First-principles data

1. Co2AlSi2 (P-3m1), Ge substituting for Si, 1 in 18: DFT (r2SCAN) length of lattice vector a 3.900 angstrom, length of lattice vector c 4.591 angstrom, doped-site bond distance d_avg, averaged over the 11 nearest neighbours 2.581 angstrom, lattice volume change on a per-atom basis 0.515 %